Simulation summary

[r2SCAN] PdAuSb4 [P21/c]: volume per atom = 24.2 A^3/atom